CeHf3O8 in Pm-3m | PBE (remark: doubtful: the cell and its end members may not have kept one structure) | formation energy referenced to the Fm-3m phases of CeO2 and HfO2: 45.87 meV/atom